AgAuB2S4 (I-4); DFT (PBEsol); directionally averaged hole effective mass (harmonic mean): 0.690 m_e